crystal, case, functional, remark, result
"vanadium-doped tetragonal Hf0.5Zr0.5O2 (P42/nmc), 12.5% of cation sites occupied by V, with compensating vacancies on 3.12% of cation sites", "zero pressure, one Zr14Hf13V4O64 SQS", DFT-PBEsol, "the same calculation in r2SCAN+rVV10 missed its lab check; the tetragonal cell is distorted, and is tetragonal only on average", "mean static relative permittivity at constant strain 31.1; ε_min^S (static, smallest principal value) 22.4; intermediate principal low-frequency dielectric constant at constant strain, ionic plus electronic 32.2; largest principal static dielectric constant at fixed strain 38.6"
P21/c monoclinic phase of Hf0.5Zr0.5O2 with Ga dopants at 6.25% of cation sites and charge-neutralizing O vacancies at 1.56% of sites, "in-plane lattice fixed to the polar phase's (001) plane at -1% biaxial strain, most stable orientation of this phase, one Hf15Zr15Ga2O63 special quasirandom structure", DFT-PBEsol, not checked against measurements, "mean static relative permittivity at constant strain 19.1; out-of-plane static permittivity at fixed strain, long axis along the film normal and twofold axis in plane 16.5; average ion-clamped dielectric constant ε∞ 5.10; ε_min^S (static, smallest principal value) 16.0; intermediate principal low-frequency dielectric constant at constant strain, ionic plus electronic 20.3; largest principal static dielectric constant at fixed strain 20.9"
"polar o-phase HfO2 with Zr on 25% of cation sites, the dopants occupying neighbouring cation planes one after another, perpendicular to the Pca2_1 c axis", "relaxed lattice, Hf24Zr8O64 simulation cell", DFT (LDA), -, mean static relative permittivity at constant strain 21.9; static dielectric constant along the long a axis at fixed strain 19.5; static relative permittivity εr along the b axis at constant strain 24.3; clamped static relative permittivity along the polar axis c 21.9
tetragonal P42/nmc phase of Hf0.75Zr0.25O2 with 6.25% of the O sublattice left vacant without charge compensation, "zero pressure, one Hf24Zr8O60 SQS", DFT-PBEsol, "the same calculation in r2SCAN+rVV10 missed its lab check; the tetragonal cell is distorted, and is tetragonal only on average; the cell is held, and may deform if free; the gap is narrow, which makes responses unsure; linear only in small fields; functionals disagree widely", "mean static relative permittivity at constant strain 44.8; ε_min^S (static, smallest principal value) 21.3; intermediate principal low-frequency dielectric constant at constant strain, ionic plus electronic 50.3; largest principal static dielectric constant at fixed strain 62.9"
charge-compensated Ni-doped tetragonal HfO2 (P42/nmc) with Ni on 3.12% of cation sites and vacancies on 1.56% of O sites, "zero pressure, one Hf31NiO63 SQS", DFT (LDA), "the same calculation in r2SCAN+rVV10 missed its lab check; the tetragonal cell is distorted, and is tetragonal only on average; the cell is held, and may deform if free; functionals disagree widely", "mean static relative permittivity at constant strain 41.3; ε_min^S (static, smallest principal value) 19.7; intermediate principal low-frequency dielectric constant at constant strain, ionic plus electronic 45.6; largest principal static dielectric constant at fixed strain 58.7"
P21/c monoclinic phase of HfO2 with In dopants at 6.25% of cation sites and charge-neutralizing O vacancies at 1.56% of sites, "in-plane lattice fixed to the polar phase's (001) plane at +2% biaxial strain, most stable orientation of this phase, one Hf30In2O63 special quasirandom structure", DFT-PBEsol, not checked against measurements, "mean static relative permittivity at constant strain 17.9; clamped static ε⊥ with the long axis and the twofold axis in-plane 20.3; average ion-clamped dielectric constant ε∞ 4.90; ε_min^S (static, smallest principal value) 15.1; intermediate principal low-frequency dielectric constant at constant strain, ionic plus electronic 18.4; largest principal static dielectric constant at fixed strain 20.4"
P21/c monoclinic phase of HfO2 with Dy dopants at 18.8% of cation sites and charge-neutralizing O vacancies at 4.69% of sites, "zero pressure, one Hf26Dy6O61 SQS", DFT (LDA), -, "mean static relative permittivity at constant strain 16.8; ε_min^S (static, smallest principal value) 14.9; intermediate principal low-frequency dielectric constant at constant strain, ionic plus electronic 17.2; largest principal static dielectric constant at fixed strain 18.3"
charge-compensated Ga-doped tetragonal Hf0.5Zr0.5O2 (P42/nmc) with Ga on 18.8% of cation sites and vacancies on 4.69% of O sites, "zero pressure, one Hf13Zr13Ga6O61 SQS", r2SCAN+rVV10, "this method missed its lab check; the tetragonal cell is distorted, and is tetragonal only on average", "mean static relative permittivity at constant strain 24.7; ε_min^S (static, smallest principal value) 18.7; intermediate principal low-frequency dielectric constant at constant strain, ionic plus electronic 26.2; largest principal static dielectric constant at fixed strain 29.1"